Relaxed structures from a DFT study of these cases:
- AlCl3 adsorbed on a full inhibitor layer of butanethiol (bound by BuSH → C4H9S* + ½ H2; 5.9 per nm²) on bare Mo(110)
- the reaction AlCl3 → AlCl* + Cl* + Cl* at a full inhibitor layer of butanethiol (bound by BuSH → C4H9S* + ½ H2; 5.9 per nm²) on bare Mo(110)
- the reaction [C4H9S]* + AlCl3 → Cl* + [C4H9S]AlCl2 at a full inhibitor layer of butanethiol (bound by BuSH → C4H9S* + ½ H2; 5.9 per nm²) on bare Mo(110)
- the reaction AlCl3 → AlCl2* + Cl* at a full inhibitor layer of butanethiol (bound by BuSH → C4H9S* + ½ H2; 5.9 per nm²) on bare Mo(110)
- AlCl3 adsorbed on a full inhibitor layer of butanethiol (bound by BuSH → C4H9S* + ½ H2; 5.9 per nm²), less one molecule per cell, on bare Mo(110)
- the reaction [C4H9S]* + AlCl3 → Cl* + [C4H9S]AlCl2* at a full inhibitor layer of butanethiol (bound by BuSH → C4H9S* + ½ H2; 5.9 per nm²), less one molecule per cell, on bare Mo(110)
- the reaction AlCl3 → AlCl3* (between the inhibitors) at a full inhibitor layer of butanethiol (bound by BuSH → C4H9S* + ½ H2; 5.9 per nm²), less one molecule per cell, on bare Mo(110)
- the reaction AlCl3 → AlCl2* + Cl* at a full inhibitor layer of butanethiol (bound by BuSH → C4H9S* + ½ H2; 5.9 per nm²), less one molecule per cell, on bare Mo(110)

They can include metastable forms and reference structures, such as a clean host or a free molecule. Learned potentials proposed many of the starting structures, and made any amorphous part.

A slab (AlC32Cl3H72Mo88S8), relaxed in r2SCAN+rVV10 with the first 44 atoms held:
204
Lattice="12.9631 0 0 -6.1003 11.8623 0 0 0 30" pbc="T T F"
Mo 6.482 0 6
Mo 9.15 0.539 6
Mo 11.819 1.078 6
Mo 1.525 1.618 6
Mo 4.194 2.157 6
Mo 6.863 2.696 6
Mo 9.532 3.235 6
Mo -0.762 3.774 6
Mo 1.906 4.314 6
Mo 4.575 4.853 6
Mo 7.244 5.392 6
Mo -3.05 5.931 6
Mo -0.381 6.47 6
Mo 2.288 7.01 6
Mo 4.957 7.549 6
Mo 7.625 8.088 6
Mo -2.669 8.627 6
Mo 0 9.166 6
Mo 2.669 9.706 6
Mo 5.338 10.245 6
Mo -4.957 10.784 6
Mo -2.288 11.323 6
Mo 0 0 8.223
Mo 2.669 0.539 8.223
Mo 5.338 1.078 8.223
Mo 8.007 1.618 8.223
Mo 10.676 2.157 8.223
Mo 0.381 2.696 8.223
Mo 3.05 3.235 8.223
Mo 5.719 3.774 8.223
Mo 8.388 4.314 8.223
Mo -1.906 4.853 8.223
Mo 0.763 5.392 8.223
Mo 3.431 5.931 8.223
Mo 6.1 6.47 8.223
Mo 8.769 7.01 8.223
Mo -1.525 7.549 8.223
Mo 1.144 8.088 8.223
Mo 3.813 8.627 8.223
Mo 6.482 9.166 8.223
Mo -3.813 9.706 8.223
Mo -1.144 10.245 8.223
Mo 1.525 10.784 8.223
Mo 4.194 11.323 8.223
Mo 9.14 0.53 10.431
Mo 11.798 1.113 10.409
Mo 4.195 2.147 10.446
Mo 6.835 2.717 10.439
Mo 1.895 4.325 10.435
Mo 7.234 5.371 10.447
Mo 9.901 5.944 10.426
Mo -0.371 6.474 10.427
Mo 2.312 6.99 10.431
Mo 2.662 9.698 10.445
Mo 5.356 10.222 10.438
Mo -4.952 10.81 10.43
Mo 0.405 11.834 10.422
Mo 1.537 1.637 10.472
Mo 9.533 3.24 10.456
Mo -0.776 3.777 10.481
Mo 4.552 4.841 10.488
Mo 4.97 7.54 10.487
Mo 7.628 8.097 10.491
Mo -2.657 8.636 10.463
Mo 0.017 9.17 10.461
Mo -2.314 11.335 10.451
Mo -0.007 0.03 12.511
Mo 7.995 1.599 12.545
Mo 5.324 1.033 12.55
Mo 8.381 4.339 12.648
Mo -1.945 4.842 12.628
Mo 0.759 5.506 12.595
Mo 6.09 6.479 12.644
Mo 8.694 6.922 12.635
Mo -1.545 7.502 12.563
Mo 1.182 8.14 12.642
Mo 3.841 8.571 12.604
Mo -1.046 10.281 12.614
Mo 4.243 11.304 12.551
Mo 10.63 2.088 12.669
Mo 0.345 2.741 12.662
Mo 3 3.217 12.672
Mo 5.757 3.76 12.713
Mo 3.425 5.878 12.7
Mo 6.559 9.262 12.731
Mo -3.709 9.653 12.666
Mo 2.644 0.477 12.781
Mo 1.613 10.834 12.754
S 9.052 0.431 14.388
S 4.045 1.874 14.367
S -1.314 3.36 14.429
S -3.04 8.026 14.393
S 5.346 8.045 14.412
S 0.375 9.533 14.425
S -5.012 11.034 14.431
S 7.223 3.727 14.712
Al 1.816 4.258 14.871
Cl 0.418 6.056 15.094
Cl 3.607 5.504 15.435
H 0.088 0.944 15.65
H 6.207 5.599 15.87
H 7.979 5.705 15.892
H 10.043 2.59 16.007
C 7.127 5.036 16.032
C -5.762 11.792 15.968
C 11.008 3.078 16.147
C -3.155 8.686 16.111
H 4.59 9.466 16.122
H -2.487 9.553 16.103
H 6.273 11.233 16.116
C 8.49 0.431 16.177
C 4.399 2.019 16.156
H 5.197 2.761 16.176
H 2.061 7.996 16.181
C 5.074 8.488 16.185
H -4.177 9.049 16.198
C 0.285 9.2 16.243
H 1.597 11.545 16.194
H 5.684 0.311 16.286
H 8.035 1.42 16.291
H -0.505 8.45 16.281
H 10.072 4.958 16.436
H 4.334 7.761 16.524
H 3.511 2.44 16.623
H 11.719 2.397 16.614
H -0.082 10.111 16.718
C 4.829 0.733 16.822
Cl 1.343 3.36 16.818
H 6.935 9.337 16.837
H -2.074 11.852 16.769
C -2.11 4.367 16.922
H -1.188 4.948 16.857
H -1.931 7.112 16.942
C 1.54 8.648 16.889
H 2.038 0.655 17.026
H 6.857 7.591 16.995
H 10.395 0.81 17.12
C 6.275 8.51 17.105
H 2.23 9.458 17.149
C 9.529 0.159 17.245
C -2.808 7.707 17.213
H 3.8 10.996 17.164
C -4.878 11.812 17.193
H 9.333 6.996 17.345
H 6.291 3.652 17.436
C 7.137 4.342 17.383
H -4.428 10.832 17.381
H 8.038 3.724 17.465
H 0.483 7.043 17.83
H -0.139 1.294 18.147
C 1.163 7.847 18.137
H 2.935 6.607 18.182
C 5.187 1.031 18.282
H 6.137 1.573 18.308
C 0.416 0.389 18.41
C 10.519 4.116 18.398
H -1.659 9.093 18.36
H 9.859 3.245 18.485
H 6.136 5.881 18.49
C -2.537 8.461 18.513
C 8.921 0.38 18.632
C 7.048 5.281 18.577
H 7.885 5.985 18.554
C 5.804 8.668 18.55
H 5.147 9.544 18.609
H 6.527 11.49 18.639
H 8.438 1.365 18.65
H 4.437 1.716 18.694
H -3.368 9.145 18.715
H 9.946 4.965 18.779
H 5.177 7.811 18.809
H 0.597 8.484 18.828
H -0.13 10.924 18.777
H 2.019 11.513 18.793
C 2.359 7.246 18.857
H -0.631 3.049 18.966
H -0.551 4.776 19.225
H 3.019 8.029 19.237
H -1.809 11.178 19.248
C -0.833 11.662 19.17
C -1.218 3.912 19.279
H 1.979 1.486 19.418
H 7.547 9.674 19.36
H -1.481 6.873 19.542
C 1.284 0.668 19.626
H 10.715 1.05 19.648
H 7.575 7.923 19.553
C 6.927 8.801 19.566
H 2.044 6.633 19.704
C -2.311 7.561 19.717
C 9.932 0.298 19.767
H 4.315 11.181 19.802
C 7.041 4.53 19.902
H -3.197 6.96 19.939
H -4.226 11.652 19.904
H 6.186 3.851 19.957
H 7.948 3.931 20.018
H 5.595 0.06 20.179
H -1.503 3.767 20.324
H 0.682 0.951 20.492
H -2.078 8.147 20.608
H 6.532 8.909 20.579
H 9.451 0.463 20.733
H 6.98 5.213 20.752

A slab (C32H72Mo88S8), relaxed in r2SCAN+rVV10 with the first 44 atoms held:
200
Lattice="12.9631 0 0 -6.1003 11.8623 0 0 0 27.5" pbc="T T F"
Mo 6.482 0 6
Mo 9.15 0.539 6
Mo 11.819 1.078 6
Mo 1.525 1.618 6
Mo 4.194 2.157 6
Mo 6.863 2.696 6
Mo 9.532 3.235 6
Mo -0.762 3.774 6
Mo 1.906 4.314 6
Mo 4.575 4.853 6
Mo 7.244 5.392 6
Mo -3.05 5.931 6
Mo -0.381 6.47 6
Mo 2.288 7.01 6
Mo 4.957 7.549 6
Mo 7.625 8.088 6
Mo -2.669 8.627 6
Mo 0 9.166 6
Mo 2.669 9.706 6
Mo 5.338 10.245 6
Mo -4.957 10.784 6
Mo -2.288 11.323 6
Mo 0 0 8.223
Mo 2.669 0.539 8.223
Mo 5.338 1.078 8.223
Mo 8.007 1.618 8.223
Mo 10.676 2.157 8.223
Mo 0.381 2.696 8.223
Mo 3.05 3.235 8.223
Mo 5.719 3.774 8.223
Mo 8.388 4.314 8.223
Mo -1.906 4.853 8.223
Mo 0.763 5.392 8.223
Mo 3.431 5.931 8.223
Mo 6.1 6.47 8.223
Mo 8.769 7.01 8.223
Mo -1.525 7.549 8.223
Mo 1.144 8.088 8.223
Mo 3.813 8.627 8.223
Mo 6.482 9.166 8.223
Mo -3.813 9.706 8.223
Mo -1.144 10.245 8.223
Mo 1.525 10.784 8.223
Mo 4.194 11.323 8.223
Mo 9.147 0.519 10.444
Mo 11.8 1.095 10.417
Mo -0.756 3.761 10.435
Mo 1.897 4.336 10.433
Mo 4.555 4.864 10.436
Mo 7.263 5.366 10.426
Mo 2.312 7.002 10.42
Mo 7.61 8.092 10.443
Mo -2.649 8.61 10.439
Mo -0.007 9.162 10.446
Mo 5.353 10.228 10.439
Mo -4.963 10.776 10.441
Mo -2.303 11.343 10.433
Mo 6.499 0.01 10.492
Mo 1.547 1.62 10.455
Mo 4.193 2.159 10.484
Mo 6.856 2.7 10.465
Mo 9.533 3.229 10.513
Mo -3.04 5.944 10.461
Mo -0.391 6.461 10.505
Mo 4.971 7.554 10.454
Mo 2.653 9.713 10.451
Mo 12.916 0.01 12.552
Mo 5.259 1.069 12.629
Mo 10.669 2.161 12.618
Mo 0.4 2.718 12.577
Mo 5.765 3.804 12.634
Mo 8.406 4.338 12.618
Mo 0.829 5.424 12.595
Mo 3.425 5.88 12.613
Mo 6.102 6.455 12.58
Mo 8.771 7.003 12.586
Mo 1.201 8.055 12.601
Mo 3.806 8.617 12.58
Mo -3.805 9.701 12.557
Mo -1.167 10.273 12.571
Mo 4.202 11.337 12.58
Mo 2.618 0.503 12.698
Mo 3.047 3.262 12.656
Mo 6.503 9.183 12.744
Mo 1.495 10.765 12.707
Mo 7.981 1.609 12.784
Mo -1.883 4.853 12.766
Mo -1.467 7.582 12.779
S -5.124 10.663 14.349
S -2.799 6.363 14.426
S 5.238 7.774 14.367
S -0.071 9.087 14.354
S 8.955 0.024 14.483
S 3.661 1.813 14.483
S 7.148 3.142 14.496
S -1.005 3.249 14.457
H 2.334 9.913 15.702
H 1.695 1.466 15.783
H 6.055 1.507 15.816
H 11.633 1.365 15.876
C 11.381 2.421 16.014
H 10.293 2.517 16.03
H 0.435 6.764 16.013
C 2.506 10.937 16.042
C 2.752 1.405 16.056
C 6.528 2.448 16.111
C 5.612 7.688 16.177
C -0.132 8.824 16.196
C -5.328 10.549 16.2
H 3.013 0.364 16.255
H 5.791 5.56 16.275
C -2.573 6.372 16.254
H 1.766 7.833 16.341
H 6.689 7.854 16.259
H 5.739 3.144 16.404
H -1.549 6.036 16.426
H -1.187 8.685 16.43
H -4.181 8.764 16.433
H 6.668 10.073 16.36
H -2.648 7.422 16.54
H -3.238 10.228 16.507
H 4.577 10.698 16.485
H 1.585 11.344 16.464
H 4.164 6.146 16.563
C 0.719 7.642 16.607
H -5.381 11.576 16.567
H 8.373 5.745 16.69
H 5.078 8.514 16.653
H 0.199 9.755 16.659
H 8.396 1.688 16.847
C 5.22 6.355 16.772
C -4.187 9.784 16.832
H 9.576 4.482 16.861
C 9.393 5.545 17.04
C 3.663 10.994 17.013
H 0.159 2.972 17.145
H 2.687 3.29 17.094
C 7.529 2.237 17.224
C -0.932 3.015 17.247
C 3.073 2.276 17.253
H -1.188 4.077 17.325
H 9.93 0.159 17.352
H 4.155 2.368 17.371
H 7.896 3.198 17.591
H 1.225 5.268 17.943
H 3.296 9.053 17.872
H 6.54 0.485 17.993
C 0.601 7.339 18.096
C 3.436 10.084 18.219
C 5.473 6.342 18.277
H 2.53 6.39 18.326
H -0.447 7.126 18.339
C 6.881 1.456 18.373
H 1.413 1.552 18.428
C -4.258 9.771 18.362
H 11.956 1.262 18.495
C 2.498 1.663 18.53
H 10.499 2.23 18.53
C 11.593 2.297 18.521
H 5.755 4.206 18.482
C 9.53 5.883 18.527
C 1.477 6.167 18.514
H 6.523 6.6 18.468
H 2.895 0.646 18.63
H 5.974 1.978 18.698
H 4.098 4.737 18.719
H 9.136 6.891 18.692
H 4.88 7.134 18.749
H 0.87 8.231 18.674
H -2.43 8.625 18.66
H 7.997 9.002 18.691
H 5.53 9.87 18.742
H -2.213 10.366 18.75
H 2.498 10.362 18.712
H -4.669 10.724 18.713
H -2.367 5.935 18.78
C 5.138 5.001 18.908
C -2.894 9.55 19.007
C 4.585 10.148 19.217
H 8.736 0.777 19.277
H 7.785 4.815 19.262
H 9.293 3.913 19.383
C 8.851 4.906 19.473
C 7.797 1.248 19.573
H 1.367 5.935 19.576
H 4.702 11.16 19.613
H 2.448 3.474 19.73
C 2.824 2.45 19.791
C -0.889 2.992 19.787
H 0.199 3.058 19.81
H -1.279 4.011 19.842
H 3.904 2.509 19.946
H 5.294 5.004 19.99
H 8.039 2.198 20.053
H -2.964 9.499 20.095
H 4.425 9.474 20.062
H 7.326 0.608 20.322
H 8.959 5.224 20.512
H 2.385 1.984 20.675
H -1.213 2.461 20.685

A slab (AlC32Cl3H72Mo88S8), relaxed in r2SCAN+rVV10 with the first 44 atoms held:
204
Lattice="12.9631 0 0 -6.1003 11.8623 0 0 0 30" pbc="T T F"
Mo 6.482 0 6
Mo 9.15 0.539 6
Mo 11.819 1.078 6
Mo 1.525 1.618 6
Mo 4.194 2.157 6
Mo 6.863 2.696 6
Mo 9.532 3.235 6
Mo -0.762 3.774 6
Mo 1.906 4.314 6
Mo 4.575 4.853 6
Mo 7.244 5.392 6
Mo -3.05 5.931 6
Mo -0.381 6.47 6
Mo 2.288 7.01 6
Mo 4.957 7.549 6
Mo 7.625 8.088 6
Mo -2.669 8.627 6
Mo 0 9.166 6
Mo 2.669 9.706 6
Mo 5.338 10.245 6
Mo -4.957 10.784 6
Mo -2.288 11.323 6
Mo 0 0 8.223
Mo 2.669 0.539 8.223
Mo 5.338 1.078 8.223
Mo 8.007 1.618 8.223
Mo 10.676 2.157 8.223
Mo 0.381 2.696 8.223
Mo 3.05 3.235 8.223
Mo 5.719 3.774 8.223
Mo 8.388 4.314 8.223
Mo -1.906 4.853 8.223
Mo 0.763 5.392 8.223
Mo 3.431 5.931 8.223
Mo 6.1 6.47 8.223
Mo 8.769 7.01 8.223
Mo -1.525 7.549 8.223
Mo 1.144 8.088 8.223
Mo 3.813 8.627 8.223
Mo 6.482 9.166 8.223
Mo -3.813 9.706 8.223
Mo -1.144 10.245 8.223
Mo 1.525 10.784 8.223
Mo 4.194 11.323 8.223
Mo 9.146 0.511 10.436
Mo 11.803 1.087 10.397
Mo 1.902 4.331 10.443
Mo 4.566 4.856 10.407
Mo 7.249 5.365 10.441
Mo -3.041 5.936 10.438
Mo 2.273 7.028 10.431
Mo 7.59 8.106 10.404
Mo -2.648 8.612 10.435
Mo -0.018 9.172 10.441
Mo 5.338 10.228 10.447
Mo -4.954 10.78 10.423
Mo -2.302 11.36 10.417
Mo 6.492 0.017 10.479
Mo 1.555 1.631 10.472
Mo 4.193 2.169 10.527
Mo 6.882 2.712 10.496
Mo 9.524 3.232 10.502
Mo -0.746 3.772 10.454
Mo -0.383 6.464 10.508
Mo 4.956 7.561 10.469
Mo 2.663 9.701 10.467
Mo 3.429 5.864 12.54
Mo 8.736 7.023 12.517
Mo -3.785 9.677 12.524
Mo -1.111 10.232 12.543
Mo 6.812 11.849 12.53
Mo 5.303 1.002 12.625
Mo 10.664 2.085 12.579
Mo 0.425 2.7 12.603
Mo 6.136 6.528 12.596
Mo 1.166 8.121 12.646
Mo 4.206 11.321 12.612
Mo 2.596 0.437 12.733
Mo 5.712 3.929 12.69
Mo 8.437 4.391 12.697
Mo -1.809 4.752 12.712
Mo 0.816 5.382 12.676
Mo -1.593 7.499 12.749
Mo 3.861 8.589 12.685
Mo 6.531 9.225 12.729
Mo 1.53 10.791 12.656
Mo 8.048 1.569 12.763
Mo 3.047 3.155 12.783
S -5.014 10.798 14.342
S -1.13 3.062 14.424
S 7.249 3.189 14.383
S -3.034 6.145 14.364
S -0.427 8.908 14.388
S 3.717 1.564 14.525
S 5.488 7.894 14.469
S 2.78 11.826 14.523
Cl 4.079 4.654 14.624
Al 2.269 7.06 14.715
Cl 0.807 5.447 15.339
H 11.136 1.366 15.94
H -2.028 9.65 15.945
H 1.97 10.016 15.885
C -0.937 9.617 16.028
H -0.584 10.651 15.978
H 0.406 0.387 16.101
C 11.244 2.447 16.066
H 2.518 2.946 16.065
C -3.301 6.742 16.099
H -2.901 7.758 16.096
H 6.399 10.725 16.135
C 2.207 11.054 16.121
C -5.568 11.164 16.086
C 2.929 1.94 16.17
H 10.245 2.876 16.184
C 7.21 3.645 16.161
H 8.576 6.807 16.177
C 6.032 8.144 16.226
H 7.045 8.538 16.151
H 2.102 1.24 16.257
H 6.226 4.089 16.321
H 7.962 4.432 16.259
H 1.291 11.586 16.386
H 5.366 8.919 16.609
Cl 2.844 7.568 16.752
H 8.434 2.035 16.895
H 5.095 6.319 16.898
H 4.143 10.601 16.915
H 6.708 1.733 16.993
H 6.848 6.285 16.955
H 0.185 2.373 17.068
C 7.473 2.506 17.12
H 9.923 4.869 17.133
H -1.615 5.892 17.118
C 5.976 6.921 17.126
H -4.426 9.612 17.055
C -0.811 2.801 17.228
C -2.706 5.91 17.21
C -4.672 10.671 17.201
C 3.244 11.148 17.222
H -3.716 11.206 17.189
H 4.365 0.853 17.345
C 3.869 1.832 17.349
H 4.658 2.587 17.261
H -0.664 3.883 17.277
H -0.847 7.898 17.321
H 0.623 8.835 17.283
C -0.464 8.922 17.283
H 9.649 0.329 17.361
H 2.44 9.546 18.399
H -0.52 10.731 18.435
H 11.419 1.206 18.469
C 11.566 2.289 18.541
C -0.922 9.713 18.508
H -2.013 9.818 18.486
H 6.65 10.299 18.523
C 2.722 10.59 18.544
C -5.369 10.852 18.548
C 7.455 3.033 18.551
H 8.212 3.821 18.648
C -3.126 6.485 18.563
H 8.743 6.473 18.627
C 5.921 7.364 18.586
H -2.835 7.541 18.604
H 0.455 0.043 18.667
H 2.278 1.311 18.683
C 3.111 2.022 18.66
H 10.566 2.721 18.67
H 2.658 3.02 18.671
H 6.492 3.521 18.731
H 5.033 7.993 18.711
H 6.787 8.001 18.808
H 1.806 11.124 18.816
H 5.018 5.559 19.368
H 6.928 1.183 19.543
H 8.664 1.484 19.464
H 6.776 5.609 19.536
H 4.632 10.115 19.453
C 7.692 1.961 19.602
C 5.868 6.214 19.579
H -4.257 9.347 19.646
H 0.429 2.103 19.697
C -2.529 5.743 19.749
H -1.437 5.765 19.712
C -4.538 10.401 19.739
C 3.73 10.688 19.68
C -0.537 2.608 19.756
H -0.339 3.679 19.827
H 10.128 4.694 19.755
C -0.489 9.086 19.825
H -3.617 10.983 19.824
H 4.43 0.83 19.899
C 3.975 1.824 19.896
H 4.783 2.558 19.939
H -0.905 8.083 19.939
H 0.598 8.999 19.877
H 4.038 11.721 19.861
H 7.662 2.379 20.61
H 5.765 6.581 20.603
H 3.316 10.297 20.612
H -1.023 2.294 20.682
H -2.843 6.188 20.695
H -0.821 9.683 20.678
H -5.092 10.515 20.673
H 3.388 1.924 20.811

A slab (AlC32Cl3H72Mo88S8), relaxed in r2SCAN+rVV10 with the first 44 atoms held:
204
Lattice="12.9631 0 0 -6.1003 11.8623 0 0 0 30" pbc="T T F"
Mo 6.482 0 6
Mo 9.15 0.539 6
Mo 11.819 1.078 6
Mo 1.525 1.618 6
Mo 4.194 2.157 6
Mo 6.863 2.696 6
Mo 9.532 3.235 6
Mo -0.762 3.774 6
Mo 1.906 4.314 6
Mo 4.575 4.853 6
Mo 7.244 5.392 6
Mo -3.05 5.931 6
Mo -0.381 6.47 6
Mo 2.288 7.01 6
Mo 4.957 7.549 6
Mo 7.625 8.088 6
Mo -2.669 8.627 6
Mo 0 9.166 6
Mo 2.669 9.706 6
Mo 5.338 10.245 6
Mo -4.957 10.784 6
Mo -2.288 11.323 6
Mo 0 0 8.223
Mo 2.669 0.539 8.223
Mo 5.338 1.078 8.223
Mo 8.007 1.618 8.223
Mo 10.676 2.157 8.223
Mo 0.381 2.696 8.223
Mo 3.05 3.235 8.223
Mo 5.719 3.774 8.223
Mo 8.388 4.314 8.223
Mo -1.906 4.853 8.223
Mo 0.763 5.392 8.223
Mo 3.431 5.931 8.223
Mo 6.1 6.47 8.223
Mo 8.769 7.01 8.223
Mo -1.525 7.549 8.223
Mo 1.144 8.088 8.223
Mo 3.813 8.627 8.223
Mo 6.482 9.166 8.223
Mo -3.813 9.706 8.223
Mo -1.144 10.245 8.223
Mo 1.525 10.784 8.223
Mo 4.194 11.323 8.223
Mo 9.147 0.505 10.432
Mo 11.802 1.091 10.403
Mo 1.898 4.33 10.447
Mo 4.565 4.853 10.409
Mo 7.249 5.368 10.432
Mo -3.04 5.945 10.45
Mo 2.271 7.028 10.427
Mo 7.608 8.093 10.429
Mo -2.652 8.613 10.435
Mo -0.018 9.176 10.429
Mo 5.344 10.228 10.446
Mo -4.96 10.78 10.423
Mo -2.304 11.36 10.413
Mo 6.509 0.013 10.474
Mo 1.549 1.631 10.473
Mo 4.191 2.171 10.525
Mo 6.871 2.705 10.476
Mo 9.528 3.228 10.491
Mo -0.751 3.768 10.45
Mo -0.393 6.455 10.517
Mo 4.963 7.562 10.464
Mo 2.665 9.699 10.471
Mo 3.432 5.864 12.53
Mo -3.783 9.683 12.533
Mo -1.127 10.247 12.53
Mo 6.812 11.861 12.54
Mo 5.304 1.028 12.627
Mo 10.64 2.115 12.568
Mo 0.408 2.711 12.605
Mo 8.421 4.373 12.597
Mo 6.153 6.521 12.59
Mo 8.761 7.016 12.582
Mo 1.182 8.107 12.635
Mo 4.197 11.322 12.605
Mo 2.604 0.441 12.704
Mo 5.724 3.902 12.697
Mo 0.805 5.385 12.681
Mo -1.535 7.556 12.749
Mo 3.873 8.585 12.673
Mo 6.537 9.235 12.724
Mo 1.52 10.772 12.676
Mo 7.996 1.582 12.786
Mo 3.024 3.165 12.787
Mo -1.871 4.825 12.782
S -1.148 3.108 14.406
S 7.285 3.197 14.42
S -2.848 6.313 14.44
S 5.508 7.892 14.435
S -0.323 9.032 14.395
S -5.033 10.782 14.362
S 8.898 0.019 14.505
S 3.777 1.541 14.465
Cl 4.094 4.653 14.591
Al 2.318 7.073 14.717
Cl 0.893 5.432 15.355
H 11.234 1.379 15.908
H 5.945 2.023 15.948
H 1.966 10.115 15.892
C 11.235 2.466 16.03
H -1.951 9.677 15.976
C -0.86 9.728 16.048
H -0.579 10.781 15.958
H 10.198 2.798 16.114
C 6.594 2.889 16.106
H 7.149 8.343 16.076
H 6.365 10.622 16.14
C -5.59 11.039 16.14
C 2.235 11.145 16.122
H 0.413 0.262 16.241
H 2.312 0.78 16.157
C 3.277 1.271 16.226
H -1.3 6.508 16.206
C -2.377 6.675 16.181
C 6.125 7.983 16.169
H 5.969 3.757 16.319
H -2.582 7.74 16.302
H 1.339 11.704 16.404
H 6.814 5.974 16.462
H 4.007 0.562 16.63
H 2.418 3.192 16.666
H 5.092 6.194 16.748
H 5.506 8.724 16.675
Cl 2.881 7.631 16.751
H 8.341 1.919 16.906
C 6.07 6.656 16.892
H 4.162 10.608 16.881
H -4.461 9.404 16.993
C 3.169 2.513 17.085
H 0.145 2.565 17.087
H 4.111 3.067 17.096
H 10.013 4.801 17.068
C 7.58 2.636 17.223
C -0.891 2.9 17.218
C 9.875 5.872 17.248
H 8.798 6.064 17.216
C -4.721 10.442 17.23
C 3.298 11.202 17.202
H 9.752 0.367 17.328
H -0.848 3.993 17.273
H -0.515 8.039 17.347
C -0.322 9.112 17.318
H -3.773 10.98 17.302
H 0.76 9.219 17.359
H 8.105 3.562 17.481
H 6.455 1.09 18.2
H 11.487 1.232 18.435
C 6.835 2.09 18.445
C 6.3 6.86 18.387
H 2.464 9.637 18.41
H 1.839 1.589 18.503
C 2.796 2.126 18.515
C 11.475 2.326 18.499
H 10.417 2.609 18.543
H -2.046 9.672 18.475
C -0.958 9.781 18.535
H 6.621 9.874 18.511
C 2.778 10.674 18.539
H -0.763 10.861 18.499
H 5.95 2.706 18.635
H -1.448 6.032 18.623
C -2.523 6.249 18.618
H 7.294 7.289 18.561
C 7.521 10.494 18.575
H -2.609 7.335 18.745
H 5.577 7.601 18.747
H 6.851 4.818 18.845
H 1.882 11.238 18.822
H -5.792 11.517 18.757
H 3.535 1.412 18.9
H 2.02 4.079 19.049
H 5.129 5.167 18.997
C 6.129 5.569 19.168
C 2.714 3.331 19.44
H 4.673 10.116 19.424
H 8.611 1.471 19.53
H 3.691 3.807 19.535
H -4.211 9.019 19.587
C 7.691 2.033 19.702
H 9.821 4.462 19.677
C -4.581 10.036 19.743
C 3.807 10.739 19.659
H 0.227 2.371 19.824
C -0.787 2.768 19.774
H -0.718 3.856 19.832
C 9.765 5.547 19.785
H 4.169 11.757 19.822
H 8.711 5.821 19.853
H -0.65 8.138 19.915
C -0.455 9.211 19.855
H -3.714 10.688 19.871
H 7.972 3.037 20.027
H 0.622 9.354 19.958
H 6.255 5.715 20.243
H 2.385 3.053 20.443
H 7.158 1.553 20.525
H 3.387 10.381 20.601
H 11.639 2.42 20.66
H -2.723 5.81 20.733
H -0.942 9.689 20.707
H -5.146 10.043 20.678
